HSE06 hybrid DFT gives an N vacancy with added F near the Al2O3/GaN(0001) interface (Al2O3/GaN interface 2, nitrogen-polar (000-1) orientation of the GaN, 0.9 Å into the GaN) (remark: one site in one model; one charge is only metastable; this method missed its lab check) a transition level above valence band of GaN (+2/+1) of 3.22 eV.